compound, case, functional, remark, result
In2O3 with an amorphous structure, "O atom (bonded to 4 In; 2.83 Å from the defect) at an O vacancy holding two H (charge +2; as one H on metal and a hydroxyl; the missing O was bonded to 4 In; nearest metals In at 2.0 Å, In at 2.3 Å, In at 2.4 Å, In at 2.9 Å and In at 4.0 Å)", LAK on r²SCAN geometries, such values missed their lab check; a learned potential made the glass, quadrupole coupling C_Q of ¹⁷O -2.14 MHz
V_Ga near the interface of SiO2 on the polar faces of Al0.25Ga0.75N, "3.9-Å depth in Al0.25Ga0.75N relative to interface 2, (000-1) (N-polar) Al0.25Ga0.75N face adjoining SiO2, bonded to 4 N atoms", HSE06, one site in one model; this method missed its lab check, isotropic N-14 hyperfine coupling of the atom with the most spin (charge state 0) 12.1 MHz